Simulation summary

bixbyite indium oxide, point defect Ag_In, charge +1, spin 1/2, on the In site with 6 O at a mean 2.18 Å, about Ci symmetry, nucleus: In with 6 O at 2.12 to 2.26 Å, 3.37 Å from the atom with the most spin, mean of 2 alike
functional: DD-PBE0 on HSE06 geometries
remark: the sign means little, as η is near 1
quadrupole coupling eQVzz/h of ¹¹⁵In: 90.6 MHz